crystal  case  functional  remark  initial-state chemical shift of the O 1s binding energy from its mean in the defect-free film [eV]  initial-state ΔBE(O 1s) vs. the same atom without the defect [eV]
low-density amorphous structure of InGaZnO$_4$ at 5.53 grams per cubic centimetre  O atom (bonded to 2 In and 1 Ga; 3.21 Å from the defect) at an O vacancy (charge +2; the missing O was bonded to 2 In and 1 Ga; nearest metals In at 2.4 Å, In at 2.5 Å, Ga at 2.9 Å, Ga at 3.0 Å and Zn at 3.1 Å)  r2SCAN meta-GGA  not checked against measurements; a learned potential made the glass; without the cell's charged background, about 0.2 eV higher per unit of positive charge; with the core hole its sign may differ  0.03  0.41